Calculated properties

crystal & space group & theory & mean atomic volume [Å³ per atom] \\
\hline
W$_{5}$P$_{4}$ & I4/m, no. 87 & DFT-PBEsol & 15 \\